Task: estimate the r2SCAN on HSE06 geometries result for the N–As complex (N(i)–As(Si)) in 4H-carborundum (#186) (4H polytype, charge +1, spin 1/2, on the quasi-cubic site of Si, about C1 symmetry, nucleus: C with 1 N at 1.35 Å, 1 Si at 1.80 Å and 1 As at 1.84 Å, with the most spin) (remark: in a test radical the isotropic part was over 25% off the all-electron value).
Answer: isotropic ¹³C hyperfine coupling a 128 MHz and axial ¹³C hyperfine coupling b (A∥ = a + 2b) 68.9 MHz